An H atom (neighbours In at 1.80 Å (which has 4 O), Zn at 1.90 Å (4 O); nearest O at 2.42 and 2.49 Å) at an O vacancy holding one H (charge +1; as H on metal; the missing O was bonded to 2 In and 2 Zn; nearest metals Zn at 2.0 Å, In at 2.3 Å, Zn at 2.4 Å, In at 2.5 Å and Zn at 2.9 Å) in amorphous In-Ga-Zn oxide (In:Ga:Zn = 5:1:6) was studied in DFT-r2SCAN (remark: such values missed their lab check, which had only other elements; a learned potential made the glass), where its ²H quadrupolar coupling constant (C_Q) equals 0.045 MHz and its EFG asymmetry parameter η equals 0.52.
An ordered monolayer of the phosphonic acid C7H9O3P (R-PO(OH)2 → RPO3H* + H*, R = benzyl, H* on a surface anion) on bare wurtzite ZnO(10-10) (3.98 × 10¹⁴ molecules/cm², 2 per cell) was studied in rev-vdW-DF2 (remark: protons moved, so the layer isn't quite the equation's product), where its average number of molecule–surface bonds equals 2 per molecule and its mean molecule–substrate oxygen–zinc bond distance equals 2.03 Å.
Te_Ge at the (0001) I3 (T2) stacking fault in Ge (germanium) (P6₃/mmc) (charge state 0) was studied in r2SCAN (VASP) (remark: not checked against measurements; the charge may not stay on the guest; a lower structure may be missing), where its ΔE_seg (site adjacent to the fault plane, nearest position, negative = segregation favored) equals 0.121 eV, its minimum segregation energy among sites near the fault, negative if attractive equals 0.038 eV and its Δγ per 1% of sites (dilute random solution estimate) equals 6.2 mJ/m².
Within r2SCAN+rVV10, the reaction C3H7Cl2OSi* + H2 → C3H8Cl2OSi + H* at a full inhibitor layer of trichloro(propyl)silane (bound by Si(nPr)Cl3 + H* → SiC3H7Cl2* + HCl; 2.7 per nm²) on amorphous Al2O3 with 7.2 OH per nm² (1.11 nm² cell) (remark: one patch of a glass that a learned potential made; the slab has a lower form) is found to have a r(H–Al) for the bond formed, product structure of 1.62 Å.
Within LAK on r2SCAN geometries, an O atom (bonded to 1 Ga and 3 Zn at 1.97 to 2.03 Å) in amorphous In-Ga-Zn-O (In:Ga:Zn = 3:1:2) (undefected host, quenched structure no. 3) (remark: such values missed their lab check; a learned potential made the glass) is found to have an electric quadrupole coupling constant C_Q of the O-17 nucleus of -2.44 MHz.
CH3CCHC(CH3)O adsorbed on Si-terminated CoSi2(111) was studied in rev-vdW-DF2, where its nearest-neighbour C_ads–Si_surf distance equals 1.88 Å, its nearest-neighbour C_ads–Co_surf distance equals 2.14 Å, its nearest-neighbour O_ads–Si_surf distance equals 1.69 Å, its longest C-C bond length in the adsorbate equals 1.53 Å and its d(C–O) in the adsorbate equals 1.37 Å.
the reaction Ru(cyclo[C(CH2CH2)CHCHCHCH])(dmpd)* → Ru(dmpd)* + cyclo[C(CH2CH2)CHCHCHCH]* on Ru(10-11) (dmpd: 2,4-dimethylpentadienyl) was studied in optB88-vdW//rev-vdW-DF2 (remark: the same calculation in rev-vdW-DF2 missed its lab check), where its activation barrier relative to the adsorbed reactant equals 0.24 eV.
WSi₂ (C11b), (114)[11̄0] symmetric tilt GB, Sb on Si site (lowest-energy site, one solute atom per 0.82 nm²) was studied in DFT-r2SCAN, where its shortest Sb-W distance from the solute equals 2.60 Å, its shortest Sb-Si distance from the solute equals 2.75 Å, its Bader charge of the Sb solute equals -0.07 e and its Voronoi volume of the Sb solute equals 15.9 Å^3.
Within DFT-r2SCAN, an O atom (bonded to 1 Ga and 3 Zn; to 1 In, 1 Ga and 2 Zn without the defect; 1.94 Å from the defect) at an O vacancy holding two H (charge +2; as one H on metal and a hydroxyl; the missing O was bonded to 1 In and 3 Zn; nearest metals Zn at 1.7 Å, Zn at 2.2 Å, Zn at 2.2 Å, In at 2.5 Å and Zn at 3.0 Å) in amorphous In-Ga-Zn-O (In:Ga:Zn = 2:1:3) (remark: such values missed their lab check; a learned potential made the glass) is found to have an electric quadrupole coupling constant C_Q of the O-17 nucleus of 2.18 MHz and an EFG asymmetry parameter η of 0.41.
An O atom (bonded to 2 Ga and 1 Zn at 1.83 to 2.02 Å) in amorphous In-Ga-Zn-O (In:Ga:Zn = 1:2:1) (undefected host, quenched structure no. 2) was studied in HSE06 on r2SCAN geometries (remark: such values missed their lab check; a learned potential made the glass), where its electric quadrupole coupling constant C_Q of the O-17 nucleus equals 4.71 MHz.
Within DFT-r2SCAN, CaPdIn₄ (Cmcm) (lattice constants a < c < b) is found to have an a-axis length of 4.490 Å, a unit cell dimension b of 16.718 Å and a lattice parameter c of 7.557 Å.
a Si dangling bond (backed by three Si) near the interface of SiO2 on Si0.75Ge0.25(001) strained to Si (0.8 Å into the Si0.75Ge0.25 from interface 2, total charge 0, reaction: Si-H + H2O → Si-OH + H2) was studied in HSE06 + transition-state theory with a kT/h prefactor (remark: one path at one site in one model; not checked against measurements), where its log10 of the zero-point-energy-corrected forward reaction frequency in Hz (s⁻¹) at 125 °C equals -1.2, its log10 of the zero-point-energy-corrected forward reaction frequency in Hz (s⁻¹) at 400 °C equals 4.8, its base-10 logarithm of the reverse rate constant (s⁻¹) including zero-point energy at 125 °C equals -4.5 and its base-10 logarithm of the reverse rate constant (s⁻¹) including zero-point energy at 400 °C equals 2.8.
Within rev-vdW-DF2, solid Ga(C14H28NSi3)(Et)2 (C14H28NSi3 has SMILES C[Si](C)(C)[C-]([Si](C)(C)C)[Si](C)(C)c1ccccn1) (hypothetical molecular crystal, P1̄, primitive cell containing 2 f.u., structure prototype: the Al analog) is found to have an average length of the Ga–N bonds of 2.099 Å, an average length of the Ga–C bonds of 2.034 Å, a minimum intermolecular C–H distance of 2.69 Å, a shortest intermolecular H···H distance of 2.20 Å and a shortest intermolecular C···C distance of 3.60 Å.
RuAl (ruthenium aluminide) (Pm3̄m) (biaxial tension, εxx = εyy, σzz = 0, z ⊥ (100)) was studied in DFT-r2SCAN (remark: run without spin, though a magnetic state lies lower at the highest stress; past the first instability in r2SCAN), where its lowest phonon frequency at 12% biaxial strain (small-supercell wavevectors, translational modes excluded, negative if imaginary) equals -1.22 THz and its lowest phonon frequency at 14% biaxial strain (small-supercell wavevectors, translational modes excluded, negative if imaginary) equals -2.03 THz.
the H₂O + Si(SiH₃)₂(OSiH₃)₂ reaction yielding Si(OH)(SiH₃)(OSiH₃)₂ + SiH₄ in water (purely implicit solvation in pure water, undissociated molecules at 1 M) was studied in PBE0-D3(BJ)/SMD//B3LYP-D4 (remark: checked against only a few measurements), where its ΔG of reaction (25 °C) equals -106.6 kJ/mol.
polar orthorhombic (Pca21) ZrO2 with Gd on 6.25% of the cation sites and Nb on 6.25% of the cation sites (stress-free, one quasi-random Zr28Gd2Nb2O64 cell, single domain, axis 1 the long one and 3 along the polarization as counted from fluorite) was studied in DFT (LDA) (remark: not checked against measurements), where its 33 component of the piezoelectric strain tensor d equals -3.9 pm/V, its 31 component of the piezoelectric strain tensor d equals -0.9 pm/V, its 32 component of the piezoelectric strain tensor d equals -2.9 pm/V, its 15 component of the piezoelectric strain tensor d equals -2.0 pm/V, its 24 component of the piezoelectric strain tensor d equals 10.1 pm/V and its effective thin-film piezoelectric constant d33,f, clamped in plane, along c equals -5.28 pm/V.
Within r2SCAN+rVV10//rev-vdW-DF2, the decomposition SiClI₂* → SiI₂* + Cl* over Si-terminated IrSi(011), indexed with b < a < c (remark: the same calculation in rev-vdW-DF2 missed its lab check; the saddle has no imaginary mode on a rigid slab) is found to have an activation barrier relative to the adsorbed reactant of 0.14 eV.
Within HSE06-D3//r2SCAN+rVV10, trimethylgallium (TMG) on pristine MgO(100) (molecular adsorbate, areal density 0.71 nm⁻²) (remark: not checked against measurements) is found to have an adsorption energy (negative if bound) of -1.64 eV.
The etch step (*O)2SiF2 + NH3(g) → (*O)SiF2(NH2) + *OH (NH3 breaking the Si-O back bond; once the site has reacted with 1 HF) on amorphous SiO₂ surface bearing 4.1 OH per square nanometer (at the Si atom initially bonded to two F (1.57, 1.58 Å) and two O (1.59, 1.61 Å), 1.59 Å bond cleaved, 1.45 nm² surface cell) was studied in HSE06-D3(BJ)//r2SCAN+rVV10 (remark: not checked against measurements; one patch of a glass that a learned potential made; one site of one small amorphous model; the surface is metastable, as it has a lower form), where its adsorption energy of the pre-reaction complex (negative if exothermic) equals -0.80 eV.
The reaction Ga* + 3 F* + 2 CH3CN(g) → Ga vacancy + GaF3(CH3CN)2(g) at a top Ga atom (originally bonded to 3 F and 2 O) on fluorinated β-Ga₂O₃(010) with 11.6×10¹⁴ F/cm² (surface unit cell of 1.37 nm²) was studied in RPBE//r2SCAN+rVV10 (remark: not checked against measurements; the surface is metastable, as it has a lower form), where its net reaction energy per atom removed equals 1.20 eV.
The reaction Ru(EtCp)2 → Ru(EtCp)* + EtCp* (Ru(EtCp)2 = bis(ethylcyclopentadienyl)ruthenium) at a full inhibitor layer of benzotriazole (bound by benzotriazole → C6H4N3* + ½ H2; 4.7 per nm²) on bare Cu(111) surface (1.48 nm² supercell, gas pressure 10 Pa) was studied in transition-state theory on r2SCAN+rVV10 (remark: not checked against measurements; a surface atom is drawn up, over an unknown barrier; from a constrained structure, not a true saddle; with estimated vibrations), where its Arrhenius activation energy of the reaction from the adsorbed state at 250 °C equals 4.45 eV, its base-10 logarithm of the Arrhenius A factor for reaction from the adsorbed precursor state in s⁻¹ at 250 °C equals 13.9, its log10 of the first-order rate constant for reaction of the adsorbed species, in s⁻¹, at 250 °C equals -29.0 and its decadic logarithm of the reaction probability per incident molecule at 250 °C equals -42.4.
Within rev-vdW-DF2, one antimony atom on free-standing monolayer 1H-TaS₂ with oxygen in place of one sulfur of the upper face (relaxed adsorption geometry, approach from above) (remark: the same calculation in r2SCAN+rVV10 missed its lab check) is found to have a z − z_mid, with z_mid the mid-plane of the sheet of 2.78 Å.
Within scalar-relativistic Hartree-Fock, an isolated system of one neutral silicon atom and one neutral argon atom (lowest electronic state found, relative to the separated-atom limit) (remark: not checked against measurements) is found to have an E_int at R = 0.45 Å of 870.4 eV, an E_int at R = 0.5 Å of 646.3 eV, an E_int at R = 0.6 Å of 383.2 eV, an E_int at R = 0.7 Å of 247.0 eV, an E_int at R = 0.8 Å of 169.5 eV and an E_int at R = 0.9 Å of 119.4 eV.
Vac_N–B_Ga in GaN (gallium(III) nitride) (charge +3, atom: B with 3 N at 1.52 to 1.53 Å, part of the defect) was studied in HSE06 ΔSCF on r2SCAN geometries (remark: such values missed their lab check, which had only other elements), where its B 1s BE shift referenced to the boron-on-gallium defect with charge 0 equals 1.01 eV.